{"compound": "monoclinic RuZnSb6", "space_group": "C2/m", "system": "Mössbauer hyperfine parameters of 121Sb", "method": "r2SCAN+rVV10", "mean isomer shift against InSb [mm/s]": -1.10}
{"compound": "monoclinic CeSb3S6", "space_group": "P2_1/m", "system": "Mössbauer hyperfine parameters of 121Sb", "method": "r2SCAN+rVV10", "mean isomer shift against InSb [mm/s]": -5.93}
{"compound": "CaSb2", "space_group": "Cmcm", "system": "121Sb Mössbauer spectrum", "method": "r2SCAN+rVV10", "mean isomer shift against InSb [mm/s]": -1.44}
{"compound": "tetragonal Sr2ZrPd3Sb4", "space_group": "P-4m2", "system": "Mössbauer hyperfine parameters of 121Sb", "method": "DFT (r2SCAN)", "mean isomer shift against InSb [mm/s]": 0.49}
{"compound": "tetragonal Zr10WSb5", "space_group": "I422", "system": "Mössbauer hyperfine parameters of 121Sb", "method": "DFT (r2SCAN)", "mean isomer shift against InSb [mm/s]": 2.30}
{"compound": "Y8SnSb5", "space_group": "I-4", "system": "121Sb Mössbauer spectrum", "method": "r2SCAN+rVV10", "mean isomer shift against InSb [mm/s]": 1.64}
{"compound": "orthorhombic TiSb2", "space_group": "Pnma", "system": "Mössbauer hyperfine parameters of 121Sb", "method": "DFT (r2SCAN)", "mean isomer shift against InSb [mm/s]": -0.48}
{"compound": "tetragonal Sr2Pt3AgSb4", "space_group": "P-4m2", "system": "Mössbauer hyperfine parameters of 121Sb", "method": "DFT (r2SCAN)", "mean isomer shift against InSb [mm/s]": 0.35}